DFT results

| compound | space group | case | theory | result |
|---|---|---|---|---|
| RhCo6Pd | P-6m2 | - | vdW-DF2 | DOS within ~0.2 eV of E_F 0.795 states/eV per atom; spin polarization near the Fermi level -61.44 %; max. atomic spin moment m_s 1.761 μ_B |
| rhombohedral MoNi3 | R-3m | on the lattice of MoPd3 | PBEsol | DOS within ~0.2 eV of E_F 1.740 states/eV per atom; avg. Fermi velocity v_F 2.264 10⁵ m/s |
| rhombohedral Si4CSn3 | R3m | - | TPSS | DOS within ~0.2 eV of E_F 0.162 states/eV per atom |
| tetragonal ZrNi2Cd5 | I4/mmm | - | SOGGA | DOS within ~0.2 eV of E_F 0.489 states/eV per atom |